| crystal | symmetry | case | functional | remark | result | measured |
|---|---|---|---|---|---|---|
| Mg7Se2Te5 | R3m | +3.6% shear strain between [11-20] and [0001] | HSE06 | - | calculated lowest direct bandgap 2.674 eV; strain-induced change in total energy 1.569 meV atom⁻¹; shearing stress 0.444 GPa | - |
| cadmium oxide (CdO) | R3m | -2% uniaxial strain along [0001] | B3LYP+SOC | - | calculated lowest direct bandgap 1.363 eV; strain-induced change in total energy 1.651 meV atom⁻¹; uniaxial stress (tension positive) -1.529 GPa | unstrained CdO (rock salt, Fm-3m): smallest direct gap 2.3 eV |
| Mg2CdZnSe4 | P-4m2 | -2% biaxial strain in the (110) plane | r2SCANh | - | calculated lowest direct bandgap 2.757 eV | - |
| lead(IV) sulfide (PbS2) | I4/mcm | +3.6% uniaxial strain along [100], other dimensions held | HSE06 | - | calculated lowest direct bandgap 1.357 eV; strain-induced change in total energy 7.150 meV atom⁻¹; uniaxial stress (tension positive) 2.563 GPa | - |
| MgLaNS | P4/mmm | - | HSE06 | - | calculated lowest direct bandgap 1.202 eV | - |
| CsScS2 | R-3m | - | r2SCAN | - | calculated lowest direct bandgap 2.743 eV | - |
| Zn3Ga2Se6 | R3 | +2% uniaxial strain along [0001] | HSE06 | - | calculated lowest direct bandgap 2.246 eV | - |
| LiGePSe | R3m | - | PBEsol | doubtful: the gap is so narrow that the bands may be crossed or inverted | calculated lowest direct bandgap 0.021 eV | - |